| Formula | Space group | Case | Method | Proportion of states on the magnetic ions at the poorer edge of the DMFT band gap, defined as 0 if the gap is absent or set by a broad band [%] |
|---|---|---|---|---|
| MgCoO₂ | P2₁/m | u: 10.7, double counting: following, bands: pbesol, kelvin: 600 | PBEsol+DMFT at 600 K with U = 10.7 eV | 0.00 |
| KSbO3-type Bi₃Ru₃O₁₁ | - | - | r²SCAN+DMFT at 600 K | 0.00 |